Formula & Symmetry & Case & Theory & Remark & Result \\
\hline
cubic indium sesquioxide & - & $\mathrm{N_{i}}$ center, lowest formation energy configuration for each q & hybrid DFT (HSE06) & not checked against measurements & ΔV$_{rel}$ (q = +3, E$_{F}$ = E$_{V}$) 17.8 Å^3; defect relaxation volume in charge state +3 at E$_{F}$ = E$_{CBM}$ 35.6 Å^3; (dE_f/dε_∥)_min over orientations, (001) biaxial strain, tension positive, q = +3, E$_{F}$ = E$_{VBM}$ -238 meV/%; biaxial strain coefficient of the defect formation energy ((001) plane, tensile positive), highest value over all orientations, charge state +3, Fermi energy at the valence-band edge -148 meV/%; minimum ∂E$_{form}$/∂ε over orientations, uniaxial tension along [110] with lateral relaxation, charge state +3, Fermi level at E$_{v}$ -80 meV/%; max ∂E$_{form}$/∂ε for [110] uniaxial stress, tension positive, maximum taken over orientations, charge state q = +3, ε$_{F}$ = VBM -36 meV/% \\
molybdenum & - & $\mathrm{Cu_{Mo}}$-$\mathrm{V_{Mo}}$ complex, lowest-energy structure on the migration pathway & DFT-PBEsol & this method missed its lab check & V$_{rel}$ -8.9 Å^3 \\
aluminum nitride & - & $\mathrm{Sn_{i}}$ center, lowest-energy structure on the migration pathway & DFT-PBEsol & depends on the cell's size; a rival form or path lies close; not checked against measurements & relaxation volume ΔV$_{rel}$ of the 0 charge state 27.5 Å^3 \\
rutile stannic oxide & - & $\mathrm{F_{i}}$ center, lowest-energy structure on the migration pathway & DFT (r2SCAN) & a rival form or path lies close; not checked against measurements & ΔV$_{rel}$ (q = +1, E$_{F}$ = E$_{V}$) 6.3 Å^3; defect relaxation volume in charge state +1 at E$_{F}$ = E$_{CBM}$ 14.9 Å^3 \\
MnP-type nickel monosilicide & Pnma & $\mathrm{Ru_{Ni}}$-$\mathrm{V_{Ni}}$ complex, lowest-energy structure on the migration pathway & DFT-PBEsol & a rival form or path lies close; not checked against measurements & V$_{rel}$ 1.0 Å^3 \\
β-gallia & C2/m & $\mathrm{Be_{Ga}}$-$\mathrm{V_{Ga}}$ complex, lowest-energy structure on the migration pathway & hybrid DFT (HSE06) & the pair may not be bound; a rival form or path lies close; not checked against measurements & ΔV$_{rel}$ (q = -4, E$_{F}$ = E$_{V}$) -1.4 Å^3; defect relaxation volume in charge state -4 at E$_{F}$ = E$_{CBM}$ -31.0 Å^3 \\
germanium & - & $\mathrm{Ni_{i}}$ center, lowest-energy structure on the migration pathway & DFT-PBEsol & the same calculation in r2SCAN missed its lab check & relaxation volume ΔV$_{rel}$ of the 0 charge state 7.5 Å^3 \\
B2 ruthenium aluminide & Pm$\bar{3}$m & $\mathrm{Au_{Al}}$ center & RPBE & not checked against measurements & V$_{rel}$ 5.3 Å^3; slope of the defect formation energy versus biaxial strain in the (001) plane (tensile positive) -68 meV/%; strain derivative of the defect formation energy under uniaxial tension along [100] -23 meV/% \\
4H-silicon carbide & - & $\mathrm{V_{C}}$ center, lowest formation energy configuration for each q & hybrid DFT (HSE06) & not checked against measurements & ΔV$_{rel}$ (q = +2, E$_{F}$ = E$_{V}$) -0.3 Å^3; defect relaxation volume in charge state +2 at E$_{F}$ = E$_{CBM}$ 0.5 Å^3; strain derivative of the defect formation energy, dE_f/dε, for biaxial tension in the (001) plane, q = +2, E$_{F}$ at the VBM -45 meV/%; rate of change of formation energy with axial tensile strain, stress applied along [100] only, charge +2, electron chemical potential at the valence band maximum -18 meV/% \\
quartz (silicon dioxide) & P3$_{2}$21 & $\mathrm{Ge_{i}}$ center, lowest-energy structure on the migration pathway & DFT (r2SCAN) & not checked against measurements & ΔV$_{rel}$ (q = +2, E$_{F}$ = E$_{V}$) 15.3 Å^3; defect relaxation volume in charge state +2 at E$_{F}$ = E$_{CBM}$ 45.2 Å^3 \\
L12 scandium trialuminide & Pm$\bar{3}$m & $\mathrm{Fe_{Sc}}$ center & DFT-PBEsol & not checked against measurements & V$_{rel}$ -9.6 Å^3; local magnetic moment on the solute atom 2.2 μB; ΔM$_{tot}$ (defective minus pristine cell) 2.4 μB; slope of the defect formation energy versus biaxial strain in the (001) plane (tensile positive) 86 meV/%; strain derivative of the defect formation energy under uniaxial tension along [100] 35 meV/% \\
gallium(III) nitride & - & $\mathrm{B_{Ga}}$-$\mathrm{N_{i}}$ complex, lowest formation energy configuration for each q & DD-r2SCAN & not checked against measurements & ΔV$_{rel}$ (q = +1, E$_{F}$ = E$_{V}$) -0.1 Å^3; defect relaxation volume in charge state +1 at E$_{F}$ = E$_{CBM}$ 5.9 Å^3; strain derivative of the defect formation energy, dE_f/dε, for biaxial tension in the (001) plane, q = +1, E$_{F}$ at the VBM -91 meV/%; minimum ∂E$_{form}$/∂ε over orientations, uniaxial tension along [100] with lateral relaxation, charge state +1, Fermi level at E$_{v}$ -77 meV/%; max ∂E$_{form}$/∂ε for [100] uniaxial stress, tension positive, maximum taken over orientations, charge state q = +1, ε$_{F}$ = VBM 62 meV/% \\
copper & - & $\mathrm{Mg_{Cu}}$ center & RPBE & the same calculation in PBEsol missed its lab check & V$_{rel}$ 6.0 Å^3; slope of the defect formation energy versus biaxial strain in the (111) plane (tensile positive) -61 meV/%; strain derivative of the defect formation energy under uniaxial tension along [100] -9 meV/% \\
cubic diamond (carbon) & - & $\mathrm{B_{C}}$ center, lowest formation energy configuration for each q & DD-r2SCAN & - & ΔV$_{rel}$ (q = -1, E$_{F}$ = E$_{V}$) 1.8 Å^3; defect relaxation volume in charge state -1 at E$_{F}$ = E$_{CBM}$ 0.9 Å^3; strain derivative of the defect formation energy, dE_f/dε, for biaxial tension in the (001) plane, q = -1, E$_{F}$ at the VBM -94 meV/%; rate of change of formation energy with axial tensile strain, stress applied along [110] only, charge -1, electron chemical potential at the valence band maximum -47 meV/% \\
silicon & - & $\mathrm{B_{Si}}$-$\mathrm{N_{Si}}$ complex, lowest formation energy configuration for each q & DFT (r2SCAN) & - & relaxation volume ΔV$_{rel}$ of the 0 charge state -29.3 Å^3; biaxial strain coefficient of the formation energy, (001) plane, tensile strain positive, charge state q = 0 225 meV/%; strain derivative of the defect formation energy for uniaxial stress along [110] (tensile strain positive), charge state 0, minimum over defect orientations 34 meV/%; maximum ∂E$_{form}$/∂ε over orientations, uniaxial tension along [110] with lateral relaxation, charge state 0 176 meV/% \\
rutile germanium oxide & P4$_{2}$/mnm & $\mathrm{F_{O}}$-$\mathrm{V_{Ge}}$ complex, lowest formation energy configuration for each q & HSEsol & not checked against measurements & ΔV$_{rel}$ (q = -2, E$_{F}$ = E$_{V}$) 5.8 Å^3; defect relaxation volume in charge state -2 at E$_{F}$ = E$_{CBM}$ -10.8 Å^3 \\
gallium(III) phosphide & - & $\mathrm{Ge_{P}}$ center, lowest formation energy configuration for each q & DD-r2SCAN & not checked against measurements & ΔV$_{rel}$ (q = -1, E$_{F}$ = E$_{V}$) 5.6 Å^3; defect relaxation volume in charge state -1 at E$_{F}$ = E$_{CBM}$ 8.5 Å^3; strain derivative of the defect formation energy, dE_f/dε, for biaxial tension in the (001) plane, q = -1, E$_{F}$ at the VBM -37 meV/%; rate of change of formation energy with axial tensile strain, stress applied along [110] only, charge -1, electron chemical potential at the valence band maximum -18 meV/% \\
zinc(II) oxide & - & $\mathrm{Mg_{Zn}}$-$\mathrm{V_{Zn}}$ complex, lowest-energy structure on the migration pathway & DFT-PBEsol & a rival form or path lies close; not checked against measurements & ΔV$_{rel}$ (q = -2, E$_{F}$ = E$_{V}$) 0.3 Å^3; defect relaxation volume in charge state -2 at E$_{F}$ = E$_{CBM}$ -2.9 Å^3 \\
B2 nickel monoaluminide & - & $\mathrm{Be_{Ni}}$ center & RPBE & not checked against measurements & V$_{rel}$ -0.5 Å^3; slope of the defect formation energy versus biaxial strain in the (001) plane (tensile positive) 3 meV/%; strain derivative of the defect formation energy under uniaxial tension along [100] 1 meV/% \\
hcp titanium & - & $\mathrm{Al_{Ti}}$-$\mathrm{V_{Ti}}$ complex, lowest-energy structure on the migration pathway & RPBE & a rival form or path lies close; the same calculation in PBEsol missed its lab check & V$_{rel}$ -8.7 Å^3 \\
zinc-blende Si$_{0.5}$Ge$_{0.5}$ & F$\bar{4}$3m & $\mathrm{Sn_{i}}$ center, atomically ordered alloy, minimum-energy site along the migration pathway & DFT-PBEsol & a rival form or path lies close; not checked against measurements & relaxation volume ΔV$_{rel}$ of the 0 charge state 26.0 Å^3 \\
aluminum & - & vanadium substitutional & RPBE & the same calculation in PBEsol missed its lab check & V$_{rel}$ -5.8 Å^3; slope of the defect formation energy versus biaxial strain in the (111) plane (tensile positive) 30 meV/%; strain derivative of the defect formation energy under uniaxial tension along [100] 8 meV/% \\
C-type yttrium(III) oxide & - & $\mathrm{O_{i}}$ center, lowest formation energy configuration for each q & hybrid DFT (HSE06) & not checked against measurements & ΔV$_{rel}$ (q = -2, E$_{F}$ = E$_{V}$) 11.2 Å^3; defect relaxation volume in charge state -2 at E$_{F}$ = E$_{CBM}$ 1.9 Å^3; strain derivative of the defect formation energy, dE_f/dε, for biaxial tension in the (001) plane, q = -2, E$_{F}$ at the VBM -106 meV/%; minimum ∂E$_{form}$/∂ε over orientations, uniaxial tension along [110] with lateral relaxation, charge state -2, Fermi level at E$_{v}$ -55 meV/%; max ∂E$_{form}$/∂ε for [110] uniaxial stress, tension positive, maximum taken over orientations, charge state q = -2, ε$_{F}$ = VBM -30 meV/% \\
theta-aluminium oxide & C2/m & $\mathrm{Mg_{Al}}$ center, lowest formation energy configuration for each q & HSEsol & not checked against measurements & ΔV$_{rel}$ (q = -1, E$_{F}$ = E$_{V}$) 5.1 Å^3; defect relaxation volume in charge state -1 at E$_{F}$ = E$_{CBM}$ -2.1 Å^3; strain derivative of the defect formation energy, dE_f/dε, for biaxial tension in the (001) plane, q = -1, E$_{F}$ at the VBM -108 meV/%; rate of change of formation energy with axial tensile strain, stress applied along [100] only, charge -1, electron chemical potential at the valence band maximum -18 meV/% \\
monoclinic hafnium dioxide & - & $\mathrm{C_{O}}$-$\mathrm{Ti_{Hf}}$ complex, lowest formation energy configuration for each q & DFT (r2SCAN) & not checked against measurements & ΔV$_{rel}$ (q = +4, E$_{F}$ = E$_{V}$) 3.9 Å^3; defect relaxation volume in charge state +4 at E$_{F}$ = E$_{CBM}$ 7.4 Å^3; strain derivative of the defect formation energy, dE_f/dε, for biaxial tension in the (001) plane, q = +4, E$_{F}$ at the VBM 64 meV/%; rate of change of formation energy with axial tensile strain, stress applied along [100] only, charge +4, electron chemical potential at the valence band maximum 35 meV/% \\
MgO & Fm-3m & interstitial P, in the lowest form on its migration path & hybrid DFT (HSE06) & a rival form or path lies close; not checked against measurements & ΔV$_{rel}$ (q = +3, E$_{F}$ = E$_{V}$) 31.0 Å^3; defect relaxation volume in charge state +3 at E$_{F}$ = E$_{CBM}$ 62.0 Å^3 \\
B1 titanium monocarbide & - & $\mathrm{W_{Ti}}$ center & RPBE & not checked against measurements & V$_{rel}$ -0.3 Å^3; slope of the defect formation energy versus biaxial strain in the (001) plane (tensile positive) 6 meV/%; strain derivative of the defect formation energy under uniaxial tension along [100] 2 meV/% \\
monoclinic ZrO2 & P21/c & Fe on Zr's site, in its lowest form at each charge & hybrid DFT (HSE06) & not checked against measurements & ΔV$_{rel}$ (q = -2, E$_{F}$ = E$_{V}$) 1.8 Å^3; defect relaxation volume in charge state -2 at E$_{F}$ = E$_{CBM}$ 2.9 Å^3 \\
sinoite (disilicon dinitride oxide) & - & $\mathrm{Na_{i}}$ center, lowest-energy structure on the migration pathway & hybrid DFT (HSE06) & not checked against measurements & ΔV$_{rel}$ (q = +1, E$_{F}$ = E$_{V}$) 0.0 Å^3; defect relaxation volume in charge state +1 at E$_{F}$ = E$_{CBM}$ 9.3 Å^3 \\
sphalerite (zinc(II) sulfide) & - & $\mathrm{N_{S}}$ center, lowest formation energy configuration for each q & DD-r2SCAN & not checked against measurements & relaxation volume ΔV$_{rel}$ of the 0 charge state -8.6 Å^3; biaxial strain coefficient of the formation energy, (001) plane, tensile strain positive, charge state q = 0 34 meV/%; strain derivative of the defect formation energy for uniaxial stress along [110] (tensile strain positive), charge state 0, minimum over defect orientations 11 meV/%; maximum ∂E$_{form}$/∂ε over orientations, uniaxial tension along [110] with lateral relaxation, charge state 0 24 meV/% \\
W & Im-3m & Te on W's site & DFT (r2SCAN) & - & defect relaxation volume (216-site supercell) 3.7 Å^3; minimum interatomic distance between the defect atom and W 2.80 Å; Bader charge of the Te defect atom -0.56 e \\
β-silicon nitride & P6$_{3}$/m & $\mathrm{B_{Si}}$-$\mathrm{C_{Si}}$ complex, lowest formation energy configuration for each q & hybrid DFT (HSE06) & not checked against measurements & relaxation volume ΔV$_{rel}$ of the 0 charge state -11.6 Å^3 \\